Simulation summary

Formula  Space group  System  Method  Result  experiment
hexagonal Ni7Yb3B2  P63/mmc  -  DFT-r2SCAN  magnetic moment per atom 0.00 μB per atom  -
monoclinic Rb2K2Bi2Si2O13C2  C2  -  DFT-r2SCAN  vertical energy spacing from the valence band edge to the next band below 0.05 eV; smallest energy separation to the next band among states near the valence band maximum 0.04 eV; splitting between the spin-up and spin-down valence band maxima 0.00 eV  -
orthorhombic AlPt5Sc2  Pbam  -  DFT-r2SCAN  ΔHf -1.20 eV per atom  -
monoclinic IrRh2S4(100) slab  C2/m  -  r²SCAN+rVV10  surface energy 1.01 J/m^2  -
monoclinic Y3DyS6  P21/m  -  r²SCAN+rVV10  density 4.50 g/cc; formation energy with respect to competing phases 14 meV/atom  -
monoclinic Tl2Si2O7  C2/m  -  G0W0 with spin-orbit coupling  calculated band-gap energy 3.15 eV  -
monoclinic V5O6  C2/m  -  DFT-HSE06  calculated band-gap energy 1.28 eV  -
orthorhombic SnK2O2  P212121  -  DFT-r2SCAN  magnetic moment per atom 0.00 μB per atom  -
cubic V57Te7  Im-3m  -  DFT-r2SCAN  bulk modulus B0 183 GPa  -
BiF5  Cmc21  -  HSE06+D3  calculated min. direct gap 3.11 eV; calculated fundamental gap including spin–orbit effects 3.14 eV; density 5.25 g/cc; formation energy with respect to competing phases 114 meV/atom  BiF5 (I4/m): density = 5400 kg/m³, or 5.4 g/cm³ (298 K)
tetragonal Al2VTi  I4/mmm  -  DFT-r2SCAN  magnetic moment per atom 0.09 μB per atom  -
Ni7Pd5  C2/m  -  DFT-r2SCAN  modulus of rigidity (G) 66 GPa; modulus of elasticity in tension 177 GPa  -
tetragonal GaMg2Lu3Ge2O12  I41/a  -  r²SCAN+U, scaled to measurement  Mn²⁺ luminescence energy from r2SCAN+U 2.24 eV  -
tetragonal Sn4BiCa12NaTe18  P4/mmm  -  DFT-r2SCAN  magnetic moment per atom 0.00 μB per atom  -
Ta3Au4  I4/mmm  -  DFT-r2SCAN  bulk modulus B0 190 GPa  -
trigonal Al3Hf11B16  P-3m1  -  DFT-r2SCAN  ΔHf -0.90 eV per atom  -
orthorhombic PdBaSe2  Cmcm  -  r²SCANh  calculated band-gap energy 1.02 eV  -
orthorhombic ordered W0.5Mo0.5(131) slab  Cmmm  -  DFT-r2SCAN  work function 4.21 eV  -
La4IrO7  C2/m  (100) surface  DFT-r2SCAN  work function 1.36 eV  -
CdSb2O4  P42/mbc  (110) surface  DFT-r2SCAN  ionisation energy 6.26 eV  -
monoclinic Sn3Na2GeAs4  Cm  -  r²SCAN+rVV10  magnetic moment per atom 0.00 μB per atom  -
monoclinic Hg10GeTcSe4S8  Pc  -  DFT-HSE06  calculated min. direct gap 0.91 eV  -
orthorhombic Pt3NiMo2  Pmmn  -  DFT-r2SCAN  magnetic moment per atom 0.00 μB per atom  -
CaCu2ZrO4  Pbcm  -  DFT-r2SCAN  ΔHf -2.40 eV per atom  -
trigonal AlLaN2  P3121  -  DFT-r2SCAN  ΔHf -1.59 eV per atom  -
InMo6Se2S6  R-3  -  DFT-r2SCAN  density 6.00 g/cc; formation energy with respect to competing phases 57 meV/atom; cohesive energy per atom 4.63 eV per atom; density of states at the Fermi level 0.54 per eV per atom  -
monoclinic SnFe8Se18  P21/c  -  DFT-HSE06  calculated band-gap energy 0.89 eV  -
orthorhombic Cs5SbO5  Pna21  non-spin-polarized  DFT-r2SCAN  cell volume per atom 27.2 Å3/atom  -
orthorhombic Al4ZnAs2Se4  C222  -  r²SCAN+rVV10  cell volume per atom 23.4 Å3/atom  -
orthorhombic AlNi2Nd2(001) slab  Immm  -  RPBE  DFT-RPBE adsorption energy E_ads of H -0.27 eV; DFT-RPBE adsorption energy E_ads of N -1.12 eV; RPBE adsorption energy of H relative to that of N 0.85 eV  -
monoclinic ZrHfN2IBr  Pm  -  HSEsol  calculated band-gap energy 2.72 eV  -
trigonal SnSb2I2  P-3m1  -  r²SCAN+rVV10  density 5.38 g/cc; formation energy with respect to competing phases 57 meV/atom; cohesive energy per atom 2.65 eV per atom  -